Relaxed structures from a DFT study of O on P's site at the P core of the perfect 60° dislocation in InP (F-43m)

They can include metastable forms and reference structures, such as a clean host or a free molecule. Learned potentials proposed many of the starting structures, and made any amorphous part.

The defect in the dipole's cell (In288OP287, charge +1), relaxed in r2SCAN:
576
Lattice="19.6787 -20.5315 -0.9592 23.5939 20.5315 0.4259 0 0 16.707" pbc="T T T"
P 23.926 -3.849 -0.055
In 19.036 -2.969 -0.057
In 26.338 -2.992 -0.05
P 21.706 -7.256 0.129
P 29.088 -7.191 0.143
In 24.113 -6.411 0.098
P 16.687 -3.864 0.058
P 31.576 -3.567 0.095
P 21.519 -17.532 0.216
In 23.972 -16.664 0.217
P 24.139 -14.098 0.233
In 26.587 -13.274 0.245
P 26.644 -10.685 0.201
In 21.775 -9.816 0.206
In 29.075 -9.805 0.224
In 16.894 -6.406 0.216
In 31.516 -6.224 0.196
P 11.446 -0.634 0.198
In 16.81 -16.677 0.27
P 16.949 -14.122 0.338
In 19.343 -13.238 0.266
P 19.375 -10.681 0.264
In 14.614 -9.831 0.404
P 14.533 -7.295 0.427
In 12.102 -3.077 0.42
In 34.208 -2.889 0.409
P 12.24 -10.708 0.533
In 9.828 -6.67 0.607
P 42.177 -0.464 0.587
In 37.488 0.437 0.613
P 7.407 -7.344 0.748
P 9.858 -4.175 0.689
P 35.012 -0.412 0.689
P 38.006 2.96 0.767
In 5.331 -2.97 0.888
In 33.45 4.064 0.938
In 35.858 7.305 0.887
P 33.441 6.57 0.998
In 1.363 0.462 1.119
P 31.093 3.178 1.068
In 31.011 10.669 1.096
P 6.068 -0.5 1.151
In 8.594 0.194 1.154
In 28.656 7.342 1.172
P 28.614 9.867 1.2
P 9.223 2.732 1.281
In 11.779 3.587 1.304
P 11.763 6.234 1.271
P 26.306 6.417 1.303
In 14.181 7.201 1.331
P 14.204 9.818 1.266
P 21.48 9.807 1.341
In 16.642 10.67 1.33
In 23.878 10.685 1.303
P 23.944 13.242 1.339
P 16.727 13.255 1.33
In 26.336 14.137 1.283
In 26.441 3.872 1.36
P 19.107 6.384 1.388
In 21.512 7.245 1.372
In 19.175 14.094 1.368
P 19.415 16.658 1.435
P 26.528 16.688 1.378
In 21.876 17.55 1.44
P 14.825 -0.535 1.514
P 16.837 2.957 1.455
P 24.099 2.955 1.474
In 19.252 3.819 1.481
P 22.142 -0.466 1.731
P 29.319 -0.42 1.721
In 17.198 0.406 1.65
In 24.511 0.422 1.717
P 20.269 -3.849 2.047
In 22.654 -2.992 2.007
In 31.425 0.853 2.026
P 27.676 -3.804 2.074
In 15.467 -2.982 2.124
In 30.119 -2.895 2.122
P 25.373 -7.249 2.197
In 20.482 -6.401 2.211
In 27.795 -6.382 2.214
P 17.94 -17.565 2.349
In 20.357 -16.657 2.309
P 20.524 -14.099 2.348
In 22.94 -13.233 2.319
P 22.991 -10.668 2.295
P 30.277 -10.723 2.326
In 25.414 -9.824 2.28
P 18.1 -7.269 2.299
P 32.731 -7.159 2.309
In 15.804 -13.228 2.436
In 18.186 -9.817 2.356
P 15.803 -10.688 2.475
In 13.335 -6.442 2.525
In 35.205 -6.385 2.454
P 35.4 -3.806 2.504
In 11.043 -9.906 2.637
P 13.17 -3.905 2.553
In 37.921 -2.989 2.566
P 10.998 -7.392 2.708
O 9.633 -1.164 2.703
P 38.588 -0.483 2.694
In 41.044 0.434 2.678
In 8.798 -3.284 2.761
In 34.057 0.681 2.819
In 6.279 -6.457 2.852
In 36.952 3.923 2.868
P 6.378 -3.91 2.952
P 34.559 3.164 3.005
P 37.013 6.45 2.96
In 32.257 7.372 3.102
P 2.526 -0.431 3.198
In 29.915 4.042 3.169
P 29.867 6.551 3.247
P 32.214 9.886 3.172
In 5.014 0.447 3.26
P 5.484 2.987 3.263
In 7.988 3.767 3.301
P 8.112 6.354 3.295
In 10.567 7.191 3.34
In 13.005 10.749 3.336
In 27.441 10.717 3.301
In 13.268 0.264 3.381
P 13.091 2.849 3.434
P 15.438 6.353 3.437
In 25.108 7.275 3.396
P 17.858 9.804 3.423
P 25.063 9.826 3.385
In 20.28 10.663 3.432
P 27.477 13.258 3.358
In 22.785 14.114 3.439
P 27.643 3.008 3.453
In 15.538 3.762 3.518
In 22.886 3.835 3.55
P 22.728 6.39 3.463
In 17.865 7.225 3.467
P 20.368 13.231 3.451
P 23.033 16.672 3.517
In 25.457 17.592 3.496
P 20.503 2.963 3.587
P 10.762 -0.714 3.841
P 18.501 -0.462 3.761
P 25.751 -0.474 3.838
In 20.885 0.42 3.781
In 28.071 0.496 3.77
P 23.927 -3.851 4.12
In 19.034 -2.977 4.111
In 26.339 -2.991 4.125
P 16.685 -3.87 4.217
P 21.708 -7.257 4.304
P 29.091 -7.187 4.32
In 24.115 -6.411 4.273
P 31.578 -3.565 4.273
P 21.525 -17.532 4.389
In 16.811 -16.675 4.446
In 23.976 -16.654 4.389
P 24.142 -14.09 4.407
In 26.589 -13.265 4.415
In 19.345 -13.238 4.442
P 19.378 -10.682 4.439
P 26.646 -10.678 4.375
In 21.778 -9.817 4.382
In 29.078 -9.8 4.401
In 16.896 -6.411 4.385
In 31.519 -6.221 4.373
P 16.95 -14.121 4.512
In 14.617 -9.836 4.571
P 14.536 -7.302 4.582
In 11.92 -2.999 4.615
In 34.211 -2.889 4.585
P 12.241 -10.708 4.705
In 9.783 -6.594 4.795
P 42.182 -0.462 4.756
In 37.489 0.438 4.789
P 7.385 -7.336 4.934
P 9.691 -4.081 4.939
P 35.015 -0.412 4.866
P 38.007 2.961 4.943
In 5.444 -2.905 5.083
In 33.449 4.065 5.115
In 35.856 7.305 5.062
P 6.358 -0.453 5.25
P 31.093 3.179 5.245
P 33.44 6.572 5.174
In 1.369 0.461 5.28
In 28.655 7.344 5.349
In 31.007 10.676 5.276
In 9.008 0.419 5.43
P 9.263 2.963 5.41
P 14.215 9.843 5.441
P 28.611 9.87 5.379
In 11.817 3.697 5.506
In 26.441 3.872 5.536
P 11.785 6.308 5.455
P 26.306 6.417 5.48
In 14.207 7.234 5.51
In 21.513 7.247 5.548
P 21.486 9.811 5.518
In 16.653 10.683 5.505
In 23.884 10.694 5.48
P 16.733 13.265 5.505
P 23.964 13.254 5.515
In 19.181 14.099 5.542
In 26.36 14.161 5.464
P 14.767 -0.55 5.584
P 16.834 2.951 5.636
P 24.099 2.955 5.649
P 19.107 6.381 5.564
P 19.419 16.662 5.608
P 26.614 16.714 5.552
In 21.88 17.551 5.61
In 19.251 3.814 5.658
In 17.162 0.394 5.768
P 22.143 -0.468 5.898
P 29.319 -0.419 5.897
In 24.511 0.422 5.89
P 20.266 -3.85 6.218
In 22.652 -2.994 6.181
In 31.427 0.854 6.201
P 27.677 -3.803 6.25
In 15.439 -2.985 6.259
In 30.119 -2.893 6.299
P 25.374 -7.248 6.374
In 20.482 -6.401 6.385
In 27.796 -6.38 6.391
P 17.943 -17.565 6.523
In 20.361 -16.657 6.481
P 20.527 -14.099 6.524
In 22.943 -13.232 6.497
P 22.993 -10.668 6.472
P 30.279 -10.706 6.508
In 18.188 -9.821 6.531
In 25.415 -9.822 6.458
P 18.102 -7.273 6.469
P 32.734 -7.152 6.486
In 15.805 -13.229 6.611
P 15.804 -10.689 6.644
In 35.208 -6.382 6.631
P 13.143 -3.908 6.647
In 13.326 -6.445 6.662
P 35.403 -3.804 6.68
In 37.924 -2.987 6.74
In 11.037 -9.895 6.798
In 41.047 0.434 6.848
P 10.987 -7.379 6.857
P 38.591 -0.482 6.868
In 6.273 -6.442 7.047
In 34.059 0.681 6.995
In 36.952 3.922 7.044
In 8.75 -3.151 7.119
P 37.014 6.45 7.133
P 6.362 -3.902 7.185
P 34.56 3.165 7.18
P 2.574 -0.432 7.328
In 5.09 0.442 7.319
In 29.915 4.042 7.346
In 32.256 7.373 7.278
P 32.213 9.887 7.347
P 5.506 2.993 7.422
P 29.866 6.552 7.423
In 7.994 3.817 7.492
P 8.112 6.395 7.477
In 10.57 7.213 7.535
In 27.44 10.721 7.48
In 13.009 10.757 7.516
P 27.474 13.261 7.545
P 9.584 -0.743 7.597
P 13.139 2.851 7.597
P 27.642 3.008 7.629
P 15.455 6.38 7.615
P 22.729 6.39 7.639
In 17.879 7.241 7.645
In 25.108 7.276 7.571
P 17.866 9.816 7.599
P 25.063 9.827 7.563
In 20.287 10.671 7.608
P 20.374 13.238 7.626
In 22.792 14.119 7.61
In 25.476 17.596 7.642
In 13.594 0.269 7.671
In 15.554 3.796 7.701
In 22.887 3.835 7.725
P 23.046 16.676 7.681
P 20.504 2.963 7.763
P 18.487 -0.457 7.907
In 20.876 0.416 7.939
In 28.071 0.496 7.946
P 25.751 -0.474 8.012
P 23.926 -3.852 8.295
In 19.018 -2.971 8.273
In 26.337 -2.992 8.301
P 16.67 -3.874 8.361
P 21.707 -7.258 8.48
P 29.09 -7.182 8.5
In 16.891 -6.414 8.549
In 24.115 -6.414 8.452
P 31.578 -3.562 8.45
P 21.532 -17.535 8.558
In 16.813 -16.677 8.621
In 23.986 -16.668 8.555
P 24.144 -14.099 8.582
In 26.584 -13.252 8.602
In 19.348 -13.241 8.619
P 19.378 -10.684 8.615
P 26.644 -10.667 8.558
In 21.779 -9.819 8.56
In 29.077 -9.793 8.584
In 31.519 -6.218 8.551
P 16.952 -14.122 8.687
In 14.613 -9.834 8.736
P 14.527 -7.298 8.733
P 11.483 -0.648 8.694
In 12.079 -3.107 8.829
In 34.212 -2.887 8.761
P 12.236 -10.705 8.866
P 42.199 -0.464 8.916
In 9.816 -6.628 8.984
P 35.017 -0.412 9.042
In 37.493 0.438 8.964
P 7.403 -7.336 9.11
P 9.813 -4.138 9.139
P 38.008 2.96 9.118
In 35.855 7.308 9.232
In 5.346 -2.929 9.293
In 33.449 4.064 9.291
P 33.44 6.57 9.349
In 1.395 0.457 9.417
P 31.093 3.176 9.421
P 6.067 -0.447 9.496
In 28.656 7.345 9.525
In 31.01 10.677 9.452
In 8.564 0.43 9.586
P 9.222 2.925 9.585
P 11.777 6.269 9.627
P 14.211 9.837 9.619
P 28.614 9.87 9.555
In 26.34 14.151 9.647
In 11.806 3.629 9.662
In 26.441 3.873 9.712
P 19.116 6.394 9.743
P 26.306 6.418 9.656
In 14.193 7.224 9.687
In 21.52 7.253 9.726
P 21.485 9.814 9.696
In 16.65 10.68 9.682
In 23.882 10.692 9.658
P 23.949 13.249 9.696
P 16.733 13.264 9.681
In 19.181 14.099 9.716
P 26.541 16.702 9.743
P 14.937 -0.547 9.848
P 16.858 2.962 9.812
P 24.099 2.956 9.825
In 19.265 3.831 9.836
P 19.423 16.662 9.78
In 21.887 17.552 9.774
In 17.277 0.414 9.99
P 22.139 -0.465 10.066
P 29.317 -0.42 10.075
In 24.508 0.422 10.062
P 20.26 -3.848 10.381
P 27.673 -3.803 10.428
In 22.646 -2.991 10.351
In 31.426 0.851 10.379
In 15.511 -3.009 10.459
In 30.117 -2.895 10.476
In 25.414 -9.828 10.646
P 18.096 -7.271 10.639
P 25.371 -7.252 10.556
In 20.477 -6.399 10.557
In 27.792 -6.381 10.572
P 17.946 -17.566 10.699
In 20.366 -16.665 10.655
P 20.528 -14.105 10.701
In 22.946 -13.24 10.674
P 22.991 -10.673 10.651
P 30.279 -10.717 10.683
In 18.184 -9.82 10.704
P 32.733 -7.155 10.663
In 15.804 -13.229 10.783
P 15.799 -10.688 10.814
In 35.207 -6.383 10.807
In 13.365 -6.497 10.861
P 13.242 -3.978 10.88
P 35.403 -3.805 10.855
In 37.926 -2.987 10.912
In 11.047 -9.925 10.979
P 11.018 -7.418 11.043
P 38.601 -0.483 11.041
In 41.062 0.431 11.015
In 6.28 -6.449 11.217
In 8.777 -3.178 11.246
In 34.06 0.68 11.171
In 36.952 3.922 11.218
P 6.379 -3.913 11.345
P 37.012 6.45 11.304
P 34.56 3.163 11.356
P 2.464 -0.43 11.538
In 29.913 4.038 11.521
In 32.255 7.366 11.454
P 32.215 9.879 11.522
In 4.92 0.471 11.57
P 5.487 2.996 11.612
P 29.865 6.548 11.599
P 9.543 -0.744 11.653
In 7.99 3.812 11.67
P 8.107 6.39 11.658
In 10.571 7.197 11.703
In 25.111 7.277 11.749
P 25.065 9.828 11.74
In 27.441 10.72 11.657
In 13.006 10.754 11.692
P 27.478 13.259 11.719
In 13.551 0.265 11.799
P 13.14 2.846 11.765
P 27.64 3.006 11.806
P 15.451 6.375 11.789
P 22.733 6.395 11.817
In 17.875 7.239 11.821
P 17.861 9.814 11.776
In 20.282 10.668 11.785
P 20.363 13.234 11.804
In 22.778 14.114 11.791
In 25.428 17.59 11.841
P 20.513 2.968 11.941
In 15.557 3.789 11.869
In 22.893 3.841 11.903
P 23.01 16.672 11.867
P 18.545 -0.455 12.12
In 20.917 0.426 12.133
In 28.065 0.494 12.123
P 25.743 -0.473 12.19
P 23.916 -3.848 12.47
In 19.057 -2.973 12.463
In 26.331 -2.991 12.478
In 24.108 -6.41 12.628
P 16.718 -3.881 12.566
P 31.578 -3.566 12.627
P 21.524 -17.533 12.745
In 23.979 -16.663 12.744
P 26.646 -10.692 12.743
In 21.772 -9.817 12.735
P 21.699 -7.255 12.656
P 29.089 -7.192 12.676
In 16.908 -6.42 12.736
In 31.517 -6.224 12.729
In 16.813 -16.676 12.796
P 24.141 -14.098 12.768
In 26.592 -13.284 12.798
In 19.344 -13.239 12.793
P 19.37 -10.681 12.792
In 29.076 -9.806 12.76
P 11.427 -0.638 12.802
P 16.947 -14.119 12.865
In 14.624 -9.856 12.924
P 14.554 -7.328 12.935
In 34.214 -2.889 12.938
P 12.246 -10.723 13.05
In 12.074 -3.09 12.974
In 9.825 -6.647 13.146
P 42.164 -0.465 13.113
In 37.499 0.437 13.138
P 35.022 -0.413 13.217
P 7.409 -7.346 13.281
P 9.823 -4.159 13.279
P 38.007 2.962 13.294
In 5.351 -2.942 13.444
In 35.858 7.293 13.412
In 33.448 4.061 13.467
P 33.44 6.567 13.526
In 1.343 0.466 13.637
P 31.091 3.176 13.597
In 31.012 10.669 13.627
P 6.043 -0.457 13.661
In 8.555 0.385 13.685
In 28.656 7.342 13.702
P 28.615 9.867 13.731
P 9.216 2.887 13.755
In 11.797 3.613 13.829
P 11.773 6.256 13.8
P 26.307 6.417 13.834
P 14.207 9.83 13.794
In 23.88 10.689 13.834
In 26.339 14.145 13.819
In 26.442 3.872 13.89
P 19.112 6.392 13.918
In 14.187 7.216 13.859
In 21.517 7.251 13.902
P 21.483 9.812 13.873
In 16.644 10.676 13.859
P 23.947 13.247 13.871
P 16.726 13.26 13.859
In 19.172 14.096 13.896
P 26.543 16.695 13.915
P 14.931 -0.555 13.995
P 16.853 2.96 13.987
P 24.1 2.956 14.004
In 19.261 3.828 14.01
P 19.405 16.659 13.962
In 21.862 17.55 13.963
P 29.316 -0.421 14.25
In 17.268 0.411 14.164
In 24.513 0.423 14.25
P 22.144 -0.463 14.266
In 22.654 -2.99 14.539
In 31.427 0.848 14.547
P 20.269 -3.846 14.582
P 27.672 -3.804 14.602
In 15.514 -3.002 14.634
P 25.369 -7.249 14.728
In 20.48 -6.399 14.743
In 27.791 -6.382 14.745
In 30.116 -2.896 14.651
In 20.358 -16.659 14.838
P 22.987 -10.669 14.826
In 25.411 -9.824 14.815
P 18.098 -7.268 14.834
P 32.729 -7.164 14.841
P 17.94 -17.565 14.878
P 20.522 -14.1 14.879
In 22.939 -13.235 14.852
P 30.274 -10.735 14.86
In 18.183 -9.817 14.888
In 15.804 -13.229 14.968
P 15.8 -10.688 15.011
In 13.365 -6.491 15.035
In 35.203 -6.388 14.986
P 13.24 -3.971 15.031
P 35.398 -3.809 15.036
In 37.919 -2.989 15.099
In 11.051 -9.934 15.154
P 11.023 -7.427 15.212
P 38.587 -0.483 15.226
In 41.043 0.433 15.211
In 34.06 0.679 15.345
In 6.281 -6.458 15.383
In 8.784 -3.207 15.37
In 36.952 3.921 15.398
P 6.383 -3.922 15.502
P 34.559 3.163 15.534
P 37.012 6.449 15.49
In 32.256 7.364 15.631
P 2.477 -0.435 15.726
In 29.914 4.038 15.699
P 32.217 9.877 15.699
P 9.557 -0.777 15.763
In 4.946 0.452 15.756
P 5.48 2.977 15.798
P 29.865 6.547 15.777
In 27.44 10.715 15.831
P 13.134 2.849 15.941
In 8 3.714 15.873
P 8.115 6.317 15.852
In 10.564 7.175 15.878
In 25.108 7.274 15.926
P 25.063 9.824 15.916
In 13.001 10.741 15.869
P 27.478 13.254 15.892
In 13.581 0.278 15.95
P 27.642 3.006 15.984
In 15.549 3.794 16.041
P 15.448 6.376 15.964
P 22.729 6.39 15.994
In 17.873 7.237 15.997
P 17.859 9.812 15.953
In 20.28 10.666 15.962
P 20.361 13.232 15.981
In 22.776 14.112 15.966
P 23.008 16.67 16.043
In 25.425 17.588 16.01
P 20.505 2.964 16.118
In 22.887 3.835 16.08
P 18.503 -0.453 16.316
In 20.888 0.421 16.32
In 28.071 0.495 16.301
P 25.751 -0.474 16.371
